Computed values

Compound; Method; R(P-Br_LG) in the reactant, LG = leaving group [Å]; Total bond order to the leaving ligand (Wiberg-Mayer analysis); Relaxed force constant of the bond that breaks [N/m]; q_Bader(leaving ligand) in the reactant [e]; Vertical electronic dissociation energy (unrelaxed fragments) [kJ mol⁻¹]
gas-phase reaction PBr3 → PBr2 + Br; PBE0-D3(BJ); 2.221; 0.97; 198; -0.34; 267